Computed values

Calculations on a free-standing (100) film of 8 cation layers cut from α-PbO2-type (Pbcn) TiO2 (indexed on a 4.5 × 5.5 × 4.9 Å cell, bare) with r2SCAN+rVV10 (remark: not checked against measurements; these methods wrongly put other TiO2 phases below rutile) yield an energy relative to bulk rutile (P42/mnm) of 334.8 meV per cation and an energy of the bulk counterpart above bulk rutile (P42/mnm) of -26.6 meV per cation.